r2SCAN predicts that tetragonal Ta4Ir5P5 in I-4, no. 82 has an electron effective mass of 0.37 electron masses.